## CoPd9Au2 [P4/mmm]
r²SCAN results
site-projected magnetic moment of Co: 2.35 μB

## orthorhombic BaCu2CoSe4 [Ama2]
r²SCAN results
site-projected magnetic moment of Cu: -0.10 μB
site-projected magnetic moment of Co: 2.02 μB

## CrSnF4 [I41md]
r2SCAN+U results
site-projected magnetic moment of Cr: 3.16 μB

## monoclinic Rb3AcU2Te6 [C2/m]
r2SCAN+rVV10 results
site-projected magnetic moment of U: 2.85 μB